Calculated properties

| compound | symmetry | case | functional | remark | result |
|---|---|---|---|---|---|
| yttrium platinum germanide YPtGe2 | Immm, #71 | CB electrons | r²SCAN + spin-orbit coupling | The undoped crystal's own electrons and holes change the coefficient by 10 μV/K or more up to 10²¹ per cm³ at 300 K, up to 10²¹ at 600 K and up to 10²¹ at 900 K, and the second set's often at heavier doping and lower temperature too. Those values, of which some even have their sign reversed, hang on the overlap, and on giving electrons and holes the same relaxation time. HSE06 gives these bands no gap | thermoelectric power (TEP) at 300 K with doping of 1e+18 per cubic centimetre 3 μV K⁻¹; thermoelectric power (TEP) at 300 K with doping of 1e+19 per cubic centimetre 3 μV K⁻¹; thermoelectric power (TEP) at 300 K with doping of 1e+20 per cubic centimetre 3 μV K⁻¹; thermoelectric power (TEP) at 300 K with doping of 1e+21 per cubic centimetre 1 μV K⁻¹ |
| Sr2P7Br | P213, #198 | - | r²SCAN | - | volume per atom 24.2 Å^3/atom |